Computed values

When a Ta dopant on a Te site in TeO3 (P6322, hexagonal) (1 in 12) is calculated with DD-RSH-CAM, the total magnetization of the cell is 1 μ_B and the max. atomic spin moment ms is 0.150 μ_B.
We ran r2SCAN+rVV10 on Se substituting for Br in Sn3Br2I4 (P-3m1) (25% Se) (remark: doubtful: the moment doesn't fit the electron count, so bands are partly filled on this k-mesh) and found that its total magnetization of the cell is 0.520 μ_B and its max. atomic spin moment ms is 0.221 μ_B.
When neutral antisite Nb on the Al sublattice in AlNbO4 (C2/c, monoclinic) (24-atom cell) is calculated with r2SCAN+D3(BJ), the total magnetization of the cell is 2 μ_B.
When a N dopant on an O site (site 2 of 3) in Pb3Hf2SnO9 (P3m1, trigonal) (1 in 18) is calculated with LAK, the total magnetization of the cell is 1 μ_B and the max. atomic spin moment ms is 0.551 μ_B.
We ran BLYP on a Sc dopant on a Sr site in tetragonal perovskite SrHfO3 (1 in 6) and found that its total magnetization of the cell is 0.998 μ_B and its max. atomic spin moment ms is 0.730 μ_B.
When Cd substituting for Bi (next to 3 Bi) in Bi3Te2S (P-3m1) (1 in 18) is calculated with r2SCAN+D3(BJ)-ATM (remark: doubtful: the moment doesn't fit the electron count, so bands are partly filled on this k-mesh), the total magnetization of the cell is 0.556 μ_B and the max. atomic spin moment ms is 0.073 μ_B.
When a vanadium dopant on a Mn site in MnPdTe (R3m, rhombohedral) (1 in 8) is calculated with HSE06, the total magnetization of the cell is 2.037 μ_B and the max. atomic spin moment ms is 4.538 μ_B.
We ran r2SCAN+D3(BJ) on neutral H in an interstitial position in NaSrLaBr6 (P3, trigonal) (27-atom cell) and found that its total magnetization of the cell is 1 μ_B and its max. atomic spin moment ms is 0.583 μ_B.
We ran r2SCAN on a Cr dopant on a Mg site in CaIrO3-type MgSiO3 (1 in 12) and found that its total magnetization of the cell is 4 μ_B and its max. atomic spin moment ms is 3.307 μ_B.
When a N dopant on an O site (3-fold site) in ZnMn2SnO6 (R3, rhombohedral) (1 in 24) is calculated with LDA, the total magnetization of the cell is 31 μ_B and the max. atomic spin moment ms is 4.370 μ_B.
We ran r2SCAN+D3(BJ) on a neutral Y vacancy (site 1 of 2) in Y3Sc4N7 (R-3m) (42-atom cell) (remark: doubtful: the moment doesn't fit the electron count, so bands are partly filled on this k-mesh) and found that its total magnetization of the cell is 1.875 μ_B and its max. atomic spin moment ms is 0.382 μ_B.
When neutral H in an interstitial position in Cu2HgI4 (P-42m, tetragonal) (28-atom cell) is calculated with r2SCAN+D3(BJ)-ATM, the total magnetization of the cell is 1 μ_B and the max. atomic spin moment ms is 0.199 μ_B.
When the neutral Ba vacancy (next to 3 O and 3 S) in Ba3OS2 (P-3m1, trigonal) (24-atom cell) is calculated with PBEsol, the total magnetization of the cell is 1.957 μ_B and the max. atomic spin moment ms is 0.157 μ_B.
When a Hf dopant on a Mg site in chalcopyrite MgSiAs2 (1 in 10) is calculated with TASK, the total magnetization of the cell is 1.983 μ_B and the max. atomic spin moment ms is 1.005 μ_B.
We ran r2SCAN+rVV10 on Si substituting for P in H2MnPCO6 (C2/m) (1 in 4) and found that its total magnetization of the cell is 19 μ_B and its max. atomic spin moment ms is 4.300 μ_B.
We ran HSE06 on a Pt dopant on a Ni site (site 3 of 3) in CoNi4O8 (C2/m, monoclinic) (1 in 8) and found that its total magnetization of the cell is 6 μ_B and its max. atomic spin moment ms is 1.582 μ_B.